First-principles data

formula, symmetry, case, functional, result, lab value
CsGaSnTe4, C2/c, -, r²SCAN+rVV10, density 4.49 g/cm^3; energy above the lowest-energy combination of other phases 56 meV per atom; cohesion energy 3.01 eV atom⁻¹, -
Cu1 La1 Ni3 Zn1, No. 187, -, DFT-r2SCAN, bulk elastic modulus 129 GPa, -
rhodium oxyhydroxide (RhO(OH)), No. 19, no spin, DFT-r2SCAN, calculated electronic band gap 1.36 eV, -
hambergite (Be2(BO3)(OH)), -, -, r²SCAN+rVV10, E_form -2.57 eV atom⁻¹, -
Ca1 Cs2 I6 Sc1, No. 44, -, r²SCAN+rVV10, net magnetization 0.00 Bohr magnetons per atom, -
beta-cristobalite-type germanium dioxide, No. 122, -, DFT-r2SCAN, E_form -1.72 eV atom⁻¹, "GeO2 (phase not stated): formation enthalpy = -538 kJ/mol, or -1.86 eV/atom (298 K)"
zinc thioaluminate (ZnAl2S4), No. 156, -, DFT-r2SCAN, clamped-ion permittivity ε_∞ computed with the r2SCAN functional 5.60, -
CsTlAg2Se2, P-3m1, -, r²SCAN+rVV10, atomic volume 28.4 A^3/atom, -
Ir2 P2 Sm1, No. 129, -, DFT-r2SCAN, E_form -1.12 eV atom⁻¹, -
As1 Be2 N3, No. 36, -, r²SCANh, atomic volume 8.5 A^3/atom, -
Mn4 Ni3 O12 Th1, No. 204, -, DFT-r2SCAN, E_form -2.05 eV atom⁻¹, -
β-hafnium nitride iodide, -, -, DFT-HSE06, calculated direct band gap 2.98 eV, -
As4 Ba1 Cs1 Fe4, No. 123, -, DFT-r2SCAN, E_form -0.52 eV atom⁻¹, -
TiMnCo2C, P4/mmm, -, DFT-r2SCAN, E_form -0.28 eV atom⁻¹, -
CuBeAlSe3, C222, no spin, DFT-HSE06, calculated electronic band gap 2.58 eV, -
Br4 Na3 Tl1, No. 221, -, r²SCAN+rVV10, net magnetization 0.00 Bohr magnetons per atom, -